Simulation summary

| Compound | Space group | Case | Method | Result |
|---|---|---|---|---|
| ordered Sn0.125Si0.875 | R3 | +4.5% biaxial strain in the (0001) plane | DFT-LDA | strain energy E_s 33.56 meV atom⁻¹; half-trace of the in-plane stress tensor (compression negative) 5.827 GPa |
| Sn5CdSe6 | C2/m | - | r2SCAN meta-GGA | cell volume per atom 26.7 A^3/atom |